DFT results

Task: estimate the r2SCAN result for Ba3Tm4O9 (R32).
Answer: K0 118 GPa